Simulation summary

Calculations on the (111) surface of purple plague (Al2Au) with DFT (r2SCAN) yield a workfunction of 4.50 eV.
With DFT-PBEsol, we obtain for the Ti4HfN(11-3) surface (#15) a workfunction of 3.50 eV.
Calculations on the (112) surface of TiCuSiAs (P4/nmm) with DFT (r2SCAN) yield a workfunction of 4.61 eV.
Calculations on the TiS(11-22) surface (#187) with DFT (r2SCAN) yield a workfunction of 3.07 eV.